Simulation summary

Calculations on orthorhombic SrCaPb in Pnma with G0W0 with spin-orbit coupling yield a theoretical bandgap energy of 0.61 eV.

Calculations on monoclinic SrTe3O8 in C2/c with HSE06 hybrid DFT yield a theoretical bandgap energy of 4.03 eV.

With r2SCAN meta-GGA, we obtain for orthorhombic Y3Zn4Si4 in Immm a theoretical bandgap energy of 0.00 eV.

Calculations on pyrochlore-type La2Zr2O7 with HSEsol yield a theoretical bandgap energy of 5.57 eV.